[PBEsol] Pt2 Ti3 Zn1 (Pmma): D(E) averaged from about 0.4 eV below to about 0.4 eV above EF = 0.956 states/eV per atom
[r2SCAN] Hf1 N2 Nb1 (P-6m2), Bi-for-Nb substitution (site 1 of 2), substitution level 1/12: D(E) averaged from about 0.4 eV below to about 0.4 eV above EF = 0.285 states/eV per atom
[PBEsol] ScMn4P2 (P42/mnm): D(E) averaged from about 0.4 eV below to about 0.4 eV above EF = 0.872 states/eV per atom
[PBEsol] Ag1 Al10 Cu1 Mo4 (Pmmm), neutral interstitial O atom, 32 atoms per supercell: D(E) averaged from about 0.4 eV below to about 0.4 eV above EF = 0.228 states/eV per atom
[HSE06] L12 VIr3, Pd-for-vanadium substitution, substitution level 1/8: D(E) averaged from about 0.4 eV below to about 0.4 eV above EF = 0.459 states/eV per atom
[HSEsol] Fe5Si3 (P63/mcm): D(E) averaged from about 0.4 eV below to about 0.4 eV above EF = 0.272 states/eV per atom, near-EF spin polarization = -28.01 %, largest local magnetic moment (spin contribution) = 2.577 μB; vs measured: ordered moment 1.55 μB (Mn5Si3 type, for Fe, other of two inequivalent Fe sites)
[HSE06] Ge3 La2 Rh4 Zn1 (P-4m2), neutral vacancy on the La sublattice, 30 atoms per supercell: D(E) averaged from about 0.4 eV below to about 0.4 eV above EF = 0.429 states/eV per atom
[r2SCAN] ordered InTa0.5Nb0.5N2 (P-6m2), C-for-N substitution (next to 3 In and 3 Nb), 6.25% C doping: D(E) averaged from about 0.4 eV below to about 0.4 eV above EF = 0.162 states/eV per atom